Computed values

[revTPSS] half-Heusler ZrCoSb: volume = 18.3 Å³/atom
[HSE06@PBE] AlSb (F-43m): calculated band gap = 1.76 eV; vs measured: band gap 1.62 eV (cubic, 298 K)
[GW (G₀W₀@PBEsol)] GaAlN2 (R3m), at 4.5 GPa: calculated smallest direct gap = 4.300 eV
[SevenNet-l3i5 (machine-learned potential)] HfCl2 (Fm-3m): volume = 20.7 Å³/atom